crystal & space group & theory & result \\
\hline
TaNbVSi6 & P2 & AM05 & mean atomic volume 14 Å3/atom \\
CdHOBr & P6_3mc & AM05 & orientationally averaged electronic relative permittivity εr,∞ 4.168; directionally averaged long-wavelength refractive index 2.042; refractive index difference ne − no -0.108 \\